## α-cristobalite SiO2(101) with 4.9 single silanols per nm², band of the C-C stretch of CH2 bonded to two C (mixed with the skeletal bend at CH2 bonded to two C; C-C stretch of CH2 bonded to C and N; one mode per cell) at the reacting site after the step O-H* + SiMe3(NC4H8) → O-SiMe2(NC4H8)* + CH4, 1.6 nm² cell
rev-vdW-DF2 results
remark: such values missed their lab check in r2SCAN+rVV10; the product may have lower forms
harmonic frequency: 886 cm⁻¹